Simulation summary

[r2SCAN+rVV10] In4SbTe3 (space group I4/mmm), (101) surface: work function Φ = 4.41 eV